Simulation summary

With r2SCAN meta-GGA, we obtain for LaYGe2 (space group #38) a density of states at the Fermi energy of 0.55 per eV per atom.

With r2SCAN meta-GGA, we obtain for ScMnP (space group P-62m) a per-atom electron population of the occupied Sc(3d) states of 2.1, an EF-referenced center of mass of the occupied Sc 3d partial DOS of -2.29 eV, a per-atom electron population of the occupied Mn(3d) states of 5.8, an EF-referenced center of mass of the occupied Mn 3d partial DOS of -2.45 eV, a per-atom electron population of the occupied P(3p) states of 4.1 and an EF-referenced center of mass of the occupied P 3p partial DOS of -4.18 eV.

With r2SCAN meta-GGA, we obtain for dhcp gadolinium a Gd 5d partial density of states at the Fermi level per eV per Gd atom of 0.57 and a Gd 4f partial density of states at the Fermi level per eV per Gd atom of 0.017.

Calculations on β-mercurous molybdate (space group #14) with HSE06 hybrid DFT yield a computed E_gap of 2.7 eV.

Calculations on CaAl2(NH2)8 (space group #7) with r²SCAN+SOC yield a r2SCAN gap with SOC of 3.81 eV.

With r2SCAN meta-GGA, we obtain for Ca2TiPt4Si3 (space group P-4m2) a formation energy per atom of -1.0 eV/atom.

With r2SCAN meta-GGA, we obtain for La8NiAl2 (space group C2/m) an avg. Bader charge (La) of 0.62 e, an avg. Bader charge (Ni) of -1.73 e and an avg. Bader charge (Al) of -1.63 e.

Calculations on La3PdAu3 (space group #44) with r2SCAN meta-GGA yield an imaginary part of the interband dielectric function at 3 eV of 9.4 and an imaginary part of the interband dielectric function at 5 eV of 6.6.